DFT results

PBEsol gives RbCdP (space group P-6m2) (remark: without LO-TO splitting) a highest optical phonon frequency at Γ of 274 cm⁻¹.
N12 predicts that Hg2SnGeP4 (space group I-4) (remark: without LO-TO splitting) has a highest optical phonon frequency at Γ of 368 cm⁻¹.